DFT results

Within LAK on r²SCAN geometries, an In atom (bonded to 6 O; to 5 O without the defect; 3.95 Å from the defect) at interstitial H (charge -1; as H on metal; nearest metals Ga at 1.6 Å, Zn at 2.3 Å, Zn at 2.5 Å, In at 3.1 Å and Ga at 3.1 Å) in a-InGaZnO$_{4}$ (cooling rate 270 K/ps) (remark: such values missed their lab check, which had only other elements; a learned potential made the glass; usually not the lowest form at this charge) is found to have an indium-115 quadrupolar coupling C_Q of -210 MHz.